Computed values

Task: estimate the r2SCAN+rVV10 result for BiSbTe2Se2 (Cm).
Answer: formation energy from the elements -0.2 eV per atom

Q: What does r2SCAN meta-GGA give for GaMo2ReO8 (Cm)?
A: The shear modulus of elasticity is 117 GPa and the Young's modulus E is 295 GPa.

Q: What does r2SCAN+rVV10 give for ordered Zn6Ga0.5Al1.5Sb4Te5 (P2_1)?
A: The volume is 29 Å^3/atom.

Q: What does Boltzmann equation in the hybrid HSE06 give for Cs2ZnSF2 (Pnma) (temperature: 300)?
A: The avg. phonon linewidth/frequency (300 K, BTE, HSE06) is 7.58 %.